First-principles data

Mo(110) with adsorbed CH3 and no other surface species or termination layer (adsorbed as the whole molecule, 0.89 per square nanometre) was studied in r2SCAN+rVV10, where its shortest bond from adsorbate C to surface Mo equals 2.28 Å and its largest change in C-H bond length on adsorption equals 0.042 Å.

an intermediate of the gas-phase ligand exchange Ir(MeCp)(chd) + AlCl3 → Ir(chd)Cl + Al(MeCp)Cl2 (singlet, with both the old and the new bonds; chd: 1,3-cyclohexadiene) was studied in ωB97X-D3(BJ), where its Ir-C distance (bond that the reaction breaks) equals 2.31 Å, its Ir-C Mayer bond order (bond that the reaction breaks) equals 0.92, its Al-Cl distance (bond that the reaction breaks) equals 2.19 Å, its Al-Cl Mayer bond order (bond that the reaction breaks) equals 0.89, its Ir-Cl distance (bond that the reaction forms) equals 2.51 Å and its Ir-Cl Mayer bond order (bond that the reaction forms) equals 0.32.

Within DD-r2SCAN, manganese substituting for silicon in 4H-carborundum (Si(h) site, total magnetization 2 μ_B (q = +1) and 3 μ_B (q = 0)) is found to have a mass-weighted displacement ΔQ between the charge states (+1/0) of 0.79 amu^½ Å and a largest displacement of an atom between the charge states (+1/0) of 0.10 Å.

The reaction O-Mo(NMe2)3* → O-Mo(NMe2)(NMeCH2)* + HNMe2 (hydrogen transfer between ligands; following O-H* + Mo(NMe2)4 → O-Mo(NMe2)3* + HNMe2; the grafted Mo is bonded to one O of the surface) on α-cristobalite SiO2(101) with 4.9 single silanols per nm² (1.63 nm² cell) was studied in r2SCAN+rVV10, where its H-N distance at the transition state (a bond that the reaction forms) equals 1.37 Å, its Mo-C distance at the transition state (a bond that the reaction forms) equals 2.28 Å, its C-H distance at the transition state (a bond that the reaction breaks) equals 1.39 Å, its Mo-N distance at the transition state (a bond that the reaction breaks) equals 2.14 Å and its lower bound on the transition state's imaginary frequency equals 1396 cm-1.

the gas-phase oxidative addition NbCp(CO)3 + HCl → NbHCpCl(CO)3 was studied in ωB97X-D3(BJ), where its Hirshfeld charge on the Nb in the first reactant equals 0.40 e, its Cl-H distance (reacting bond in the second reactant) equals 1.28 Å, its Cl-H Mayer bond order (reacting bond in the second reactant) equals 0.99 and its Hirshfeld charge on the Cl in the second reactant equals -0.13 e.

TiF4* -> TiF3* + F* on γ-TiAl(110) with Al termination was studied in harmonic transition-state theory on rev-vdW-DF2 (remark: this method missed its lab check on barriers), where its log10 of the forward rate constant in s⁻¹ (200 °C) equals 2.3, its log10 of the forward rate constant in s⁻¹ (300 °C) equals 4.3, its log10 of the forward rate constant in s⁻¹ (400 °C) equals 5.7, its log10 of the backward rate constant in s⁻¹ (300 °C, per site at unit coverages) equals 11.0 and its log10 of the reaction probability per collision from the gas (300 °C) equals 0.0.

acetylacetone (enol) adsorbed on hydroxylated monoclinic HfO2(001), with 7.6 bridging OH per nm² (adsorbed as the whole molecule, 0.95 per square nanometre) was studied in r2SCAN+rVV10 (remark: at best metastable, as a reacted form is lower in r2SCAN+rVV10), where its shortest bond from adsorbate O to surface Hf equals 2.29 Å, its shortest hydrogen bond (O-H···O, from the adsorbate's H to the acceptor) equals 1.44 Å, its largest change in C-O bond length on adsorption equals -0.018 Å, its largest change in O-H bond length on adsorption equals 0.018 Å and its largest change in C-C bond length on adsorption equals 0.011 Å.

Tetrakis(dimethylamido)hafnium adsorbed on a full inhibitor layer of butanoic acid (bound by nPrCOOH → C4H7O2* + ½ H2; 6.3 per nm²) on bare (0001) face of ruthenium (surface cell area 1.57 nm²) was studied in optB88-vdW//r2SCAN+rVV10 (remark: not checked against measurements), where its molecular adsorption energy (negative if bound) equals -0.76 eV.

Within HSE06, nitrogen substituting for oxygen in magnesium monoxide (MgO) (charge +2, spin 1/2, about C2v symmetry, nucleus: O with 1 N at 1.46 Å and 4 Mg at 1.98 to 2.29 Å, 1.46 Å from the atom with the most spin) (remark: this charge is never the stable one) is found to have an isotropic ¹⁷O hyperfine coupling a of -13.4 MHz, an axial ¹⁷O hyperfine coupling b (A∥ = a + 2b) of -24.2 MHz, a quadrupole coupling eQVzz/h of ¹⁷O of -13.6 MHz, a field-gradient asymmetry η of 0.30, a net spin on the atom (in its Voronoi cell) of 0.124 electrons and a net s spin on the atom (in its PAW sphere) of 0.002 electrons.

Within PBE0-D3(BJ), the gas-phase reaction Zr(NMe2)2 → Zr(NMe2) + NMe2 (remark: not checked against measurements; a ground state's spin is unsure) is found to have a bond dissociation enthalpy at 298 K of 377.4 kJ/mol and a reaction entropy at 298 K and 1 bar of 186 J/(mol K).

An In atom (bonded to 6 O; 2.59 Å from the defect) at interstitial H (charge +1; as a hydroxyl; nearest metals Zn at 2.2 Å, In at 2.5 Å, In at 2.6 Å, Ga at 2.6 Å and In at 2.7 Å) in am-InGaZnO4 was studied in LAK on r2SCAN geometries (remark: such values missed their lab check, which had only other elements; a learned potential made the glass), where its quadrupole coupling C_Q of ¹¹⁵In equals -148 MHz.

Within ωB97M-V without VV10//ωB97X-D3(BJ), gaseous MoMe2 (name: dimethylmolybdenum) (remark: not checked against measurements) is found to have a mean static electronic polarizability of 12.5 Å³.

The reaction Mg* + pyridine(g) → Mg(py)* (py = pyridine) at a top Mg atom (originally bonded to 5 Cl) on MgCl2 surface with (10-14) orientation (1.56 nm² supercell) was studied in r2SCAN+rVV10 (remark: not checked against measurements), where its reaction energy of the ligand's uptake equals -1.27 eV.

rocksalt-structured AlN with 4.17% of its cation sites taken by Ca and 2.08% by Ta (zero stress, one Al45Ca2TaN48 special quasirandom structure (SQS)) was studied in PBEsol (remark: the same calculation in r2SCAN+rVV10 missed its lab check), where its energy relative to the wurtzite phase equals 201.5 meV per formula unit.

A Ga atom (bonded to 5 O at 1.84 to 2.08 Å) in a-InGaZnO (In:Ga:Zn = 2:3:1) (pristine structure from quench run 2) was studied in r2SCAN with semicore states (remark: such values missed their lab check; a learned potential made the glass), where its quadrupole coupling C_Q of ⁷¹Ga equals -16.7 MHz.

A free-standing (111) nanofilm (thickness 1.18 nm) of scandium trialuminide (Al3Sc) (Pm-3m) (thickness: 5 atomic layers, adsorbate: O (ordered, top side only), coverage: 3.5 atoms/nm²) was studied in RPBE on rescaled r2SCAN geometries, where its density of states at the Fermi level (per atom of the conductor) equals 0.365 states/(eV atom).

Vanadium substituting for molybdenum in molybdenite (moly disulfide) (P63/mmc) was studied in DD-RSH-CAM (remark: this method missed its lab check), where its highest stable charge equals 0.00 e and its lowest stable charge equals -1 e.

Within r²SCAN, Y on Cu's site at the coherent twin boundary on (111) in Cu (Fm-3m) is found to have a Bader charge of Y (on the site nearest the fault plane) of 1.52 e, a distance from Y to its nearest atom (on the site nearest the fault plane) of 2.659 Å, a Bader charge of Y (far from the fault) of 1.51 e, a distance from Y to its nearest atom (far from the fault) of 2.656 Å and a relaxation volume (far from the fault) of 16.7 Å³.

Ge on Hf's site in HfZrO4 (Pc) (polar orthorhombic phase, Hf and Zr in alternate (001) planes, charge -1, spin 1/2, about C1 symmetry, nucleus: Zr with 7 O at 2.06 to 2.29 Å, 3.45 Å from the atom with the most spin) was studied in HSE06 (remark: this charge is never the stable one; the isotropic part is numerically unsure by about 3 MHz; the isotropic part lacks core polarization), where its isotropic ⁹¹Zr hyperfine coupling a equals -3.98 MHz.

Diffusion of the Zn_Al-V_Al complex in aluminium nitride (AlN) (path: the lowest for long-range travel within one plane, charge -4) was studied in r²SCAN (remark: the pair may not be bound; a rival form or path lies close; not checked against measurements), where its migration barrier at a hydrostatic volume change of -1.5% equals 2.344 eV, its migration barrier at a hydrostatic volume change of +1.5% equals 2.415 eV, its migration barrier at -2% biaxial strain in the (001) plane equals 2.213 eV, its migration barrier at +2% biaxial strain in the (001) plane equals 2.557 eV, its migration barrier at -1% strain under uniaxial stress along [100] in the most favourable orientation equals 2.249 eV and its migration barrier at +1% strain under uniaxial stress along [100] in the most favourable orientation equals 2.341 eV.

Within r2SCAN+rVV10 with HSE06 band edges, a tungsten interstitial defect in diarsenic triselenide (As2Se3) (C2/m) (remark: a lower state may be missing; spin-orbit coupling matters here, and is left out; less sure for a partly filled d or f shell; a charge may not be stable; this method missed its lab check) is found to have a transition level above valence band (0/-2) of 0.87 eV and a transition level below conduction band (0/-2) of 0.19 eV.

Within LC-ωPBE-D3(BJ)/SMD//B3LYP-D4, the aqueous cleavage of the Si-O bond of Si(C3H7)(OH)2-OSiH3 (a cluster model of a low-k film or a silane's monolayer) by HF (explicit solvation by 3 further H2O, 1 mol dm⁻³ etchant, by an associative mechanism) (remark: this method missed its lab check; the change with temperature is unreliable) is found to have a log10 of the Eyring rate per bond in s⁻¹ (80 °C, 1 mol/L of etchant) of 1.1.

Within LAK + Boltzmann transport with a constant mean free path, Hg2K (Imma) (r2SCAN-relaxed structure, a < b < c) (remark: the same calculation in r2SCAN missed its lab check) is found to have an apparent carrier density from the size of the mean Hall coefficient at 295 K of 1.75 ×10²² cm⁻³ and a Hall mobility at 295 K per nm of mean free path of 1.95 cm²/(V s).

An In atom (neighbours O at 2.08, 2.12, 2.18 and 2.31 Å; H at 1.80 Å; nearest metal In at 3.17 Å; 1.8 Å from the defect) at an O vacancy holding one H (charge -1; as H on metal; the missing O was bonded to 4 In; nearest metals In at 2.2 Å, In at 2.4 Å, In at 2.5 Å, In at 2.6 Å and In at 2.6 Å) in amorphous In-Ga-Zn oxide (In:Ga:Zn = 10:1:1) was studied in LAK on r2SCAN geometries (remark: such values missed their lab check, which had only other elements; a learned potential made the glass; it may ionize in a larger cell; metals trap two of the electrons, and in HSE06 such forms are almost never as stable as charge +1), where its quadrupole coupling C_Q of ¹¹⁵In equals -217 MHz and its field-gradient asymmetry η equals 0.17.